Q: What does r2SCAN meta-GGA give for BaPb2F5I (P4/nmm)?
A: The a-axis lattice constant is 6.050 angstrom and the unit cell dimension c is 10.01 angstrom.

Q: What does r2SCAN meta-GGA give for Y₄ZnAl₃ (#123)?
A: The a-axis lattice constant is 3.549 angstrom, the unit cell dimension c is 14.74 angstrom, the ρ_calc is 4.489 g/cm^3, the average nearest-neighbor distance is 3.105 angstrom and the shortest interatomic distance is 3.076 angstrom.